Simulation summary

a-SiO2 slab with 4.1 surface OH per nm², reaction Ru(C6H6)(chd) → Ru(C6H6)* + chd (Ru(C6H6)(chd) = (benzene)(1,3-cyclohexadiene)ruthenium) at a full inhibitor layer of bis(dimethylamino)dimethylsilane (bound by SiMe2(NMe2)2 + H* → SiC4H12N* + C2H7N; 2.1 per nm²), 1.45 nm² cell by r2SCAN+rVV10 (remark: not checked against measurements; from a constrained structure, not a true saddle; includes a rearrangement of the surface; one patch of a glass that a learned potential made; the constraint may raise the top; the products lie above the transition state; the slab has a lower form) => TS energy relative to separated reactants 2.92 eV, TS energy on the inhibited surface relative to that on the uninhibited surface, each at its best site 2.32 eV